Simulation summary

## alpha-quartz SiO2 (space group P3221), C on O's site next to interstitial K, net spin 2 μB at charge +1 and 1 μB at charge 0, in a metastable form at charge +1
r²SCAN results
remark: one vibration describes it poorly; from an extrapolated curve; such values missed their lab check
Huang Rhys factor (charge +1, from the geometry of charge 0): 56